crystal  symmetry  functional  result
L21 InPt2Sc  -  r2SCAN  density of electronic states at ε_F 0.43 per eV per atom
La6FeAs2  P-62m  r2SCAN+rVV10  highest spin moment in any atom-centred sphere 2.62 μ_B